CuZrSiP (space group P4/nmm) by DFT (PBEsol) -> density of states within about 0.2 eV of the Fermi level 0.166 states/eV per atom